unfunctionalized (10-10) face of ZnO in the wurtzite structure, surface Zn atom (bonded to H and 2 O; 0.3 Å above the adsorbate-free surface's top heavy atom) beside reacted Si2H6 (split into H4Si2 (on O and Zn) and 2 × H (on Zn)), 0.75 nm⁻² coverage / HSE06 ΔSCF on r2SCAN+rVV10 geometries (remark: its lab check passed, but had no case like this; its calibration, in a metal, may not carry over; other products may be lower) / core-level Zn 2p3/2 binding energy (from the vacuum level of the adsorbate-free surface, calibrated to one measured line): 1026.55 eV